r²SCAN+rVV10 predicts that glassy Al0.66Y0.34Ox (remark: a learned potential made the glass) has a density of 3.940 g/cm³, a Young's modulus of 123 GPa, a mean coordination of the cations of 5.14, a mean bond length of 2.023 Å and a formation energy of -3.45 eV/atom.
r²SCAN+rVV10 gives glassy Ta0.63Si0.24La0.13O2.25 (remark: a learned potential made the glass) a density of 6.419 g/cm³, a Young's modulus of 80.7 GPa, a mean coordination of the cations of 5.49, a mean bond length of 1.999 Å and a formation energy of -3.11 eV/atom.
DFT-r2SCAN gives melt-quenched amorphous Co0.74Fe0.11Y0.1B0.05 (remark: a learned potential made the glass) a density of 7.812 g/cm³, a mean coordination of 12.1, a mean bond length of 2.596 Å and a formation energy of 0.0426 eV/atom.
r²SCAN+rVV10 predicts that amorphous Nb63Si24La13 oxide (remark: a learned potential made the glass) has a density of 4.113 g/cm³, a Young's modulus of 63.7 GPa, a mean coordination of the cations of 5.38, a mean bond length of 1.990 Å and a formation energy of -2.98 eV/atom.
r²SCAN+rVV10 predicts that glassy silicon strontium oxynitride (Si0.75Sr0.25O1.295N0.304) (remark: a learned potential made the glass) has a density of 3.101 g/cm³, a Young's modulus of 84.3 GPa, a mean coordination of the cations of 4.62, a mean bond length of 1.993 Å and a formation energy of -2.69 eV/atom.
r²SCAN+rVV10 predicts that amorphous Si82Y18 oxynitride with 39% N (remark: a learned potential made the glass) has a density of 3.190 g/cm³, a Young's modulus of 128 GPa, a mean coordination of the cations of 4.38, a mean bond length of 1.853 Å and a formation energy of -2.31 eV/atom.
r²SCAN+rVV10 predicts that amorphous Si57B37Ge6 oxide (remark: a learned potential made the glass) has a density of 2.141 g/cm³, a Young's modulus of 41.1 GPa, a mean coordination of the cations of 3.63, a mean bond length of 1.550 Å and a formation energy of -2.74 eV/atom.
DFT-r2SCAN gives melt-quenched amorphous Ni0.45B0.35Co0.2 (remark: a learned potential made the glass) a density of 7.871 g/cm³, a mean coordination of 11.6, a mean bond length of 2.305 Å and a formation energy of -0.108 eV/atom.
r²SCAN+rVV10 gives glassy silicon strontium oxynitride (Si0.75Sr0.25O0.433N0.878) (remark: a learned potential made the glass) a density of 3.370 g/cm³, a Young's modulus of 121 GPa, a mean coordination of the cations of 4.75, a mean bond length of 2.083 Å and a formation energy of -1.79 eV/atom.
r²SCAN+rVV10 gives glassy In0.64Ge0.18Sn0.18O1.68 (remark: a learned potential made the glass) a density of 6.468 g/cm³, a Young's modulus of 114 GPa, a mean coordination of the cations of 5.55, a mean bond length of 2.086 Å and a formation energy of -1.79 eV/atom.
r²SCAN+rVV10 gives amorphous Si89Sr11 oxynitride with 87% N (remark: a learned potential made the glass) a density of 3.192 g/cm³, a Young's modulus of 195 GPa, a mean coordination of the cations of 4.37, a mean bond length of 1.914 Å and a formation energy of -1.34 eV/atom.
DFT-r2SCAN gives melt-quenched amorphous Fe0.61Co0.19B0.15W0.05 (remark: a learned potential made the glass) a density of 8.472 g/cm³, a mean coordination of 12.4, a mean bond length of 2.507 Å and a formation energy of 0.0819 eV/atom.
r²SCAN+rVV10 gives amorphous Al58Si24Nb18 oxide (remark: a learned potential made the glass) a density of 3.258 g/cm³, a Young's modulus of 101 GPa, a mean coordination of the cations of 4.48, a mean bond length of 1.787 Å and a formation energy of -3.05 eV/atom.
r²SCAN+rVV10 gives glassy Nb0.75Ti0.25O2.38 (remark: a learned potential made the glass) a density of 4.186 g/cm³, a Young's modulus of 77.4 GPa, a mean coordination of the cations of 5.56, a mean bond length of 1.946 Å and a formation energy of -2.94 eV/atom.
r²SCAN+rVV10 gives glassy Si0.51P0.23Al0.21B0.05O1.98 (remark: a learned potential made the glass) a density of 2.324 g/cm³, a Young's modulus of 66.7 GPa, a mean coordination of the cations of 4.03, a mean bond length of 1.627 Å and a formation energy of -2.81 eV/atom.
r²SCAN+rVV10 predicts that glassy silicon hafnium zirconium oxynitride (Si0.4Hf0.35Zr0.25O0.858N0.761) (remark: a learned potential made the glass) has a density of 6.096 g/cm³, a Young's modulus of 140 GPa, a mean coordination of the cations of 5.12, a mean bond length of 2.002 Å and a formation energy of -2.41 eV/atom.
a learned potential predicts that glassy Si0.84La0.16O1.92 has a density of 2.850 g/cm³, a number density of 65.43 atoms/nm³ and a mean coordination of the cations of 4.383.
r²SCAN+rVV10 gives glassy Te0.36Ge0.34Sb0.3 (remark: a learned potential made the glass) a density of 5.694 g/cm³, a Young's modulus of 30.9 GPa, a mean coordination of 3.09, a mean bond length of 2.734 Å and a formation energy of 0.0888 eV/atom.
r²SCAN+rVV10 predicts that glassy Si0.52Ca0.29P0.19O1.8 (remark: a learned potential made the glass) has a density of 2.636 g/cm³, a Young's modulus of 62.8 GPa, a mean coordination of the cations of 4.70, a mean bond length of 1.917 Å and a formation energy of -2.99 eV/atom.
r²SCAN+rVV10 predicts that amorphous La50Zr40Hf10 oxide (remark: a learned potential made the glass) has a density of 6.265 g/cm³, a Young's modulus of 105 GPa, a mean coordination of the cations of 6.61, a mean bond length of 2.315 Å and a formation energy of -3.73 eV/atom.
r²SCAN+rVV10 gives glassy Sn0.5Ga0.36Zn0.14O1.68 (remark: a learned potential made the glass) a density of 6.093 g/cm³, a Young's modulus of 123 GPa, a mean coordination of the cations of 5.26, a mean bond length of 2.007 Å and a formation energy of -1.81 eV/atom.
r²SCAN+rVV10 predicts that glassy Si0.54Al0.34P0.12O1.89 (remark: a learned potential made the glass) has a density of 2.410 g/cm³, a Young's modulus of 75.6 GPa, a mean coordination of the cations of 4.06, a mean bond length of 1.660 Å and a formation energy of -2.95 eV/atom.
r²SCAN+rVV10 gives glassy Zn0.41Mg0.3In0.29O1.15 (remark: a learned potential made the glass) a density of 5.399 g/cm³, a Young's modulus of 108 GPa, a mean coordination of the cations of 4.67, a mean bond length of 2.050 Å and a formation energy of -1.97 eV/atom.
r²SCAN+rVV10 predicts that glassy S0.69Ge0.31 (remark: a learned potential made the glass) has a density of 2.618 g/cm³, a Young's modulus of 14.3 GPa, a mean coordination of 2.62, a mean bond length of 2.225 Å and a formation energy of -0.270 eV/atom.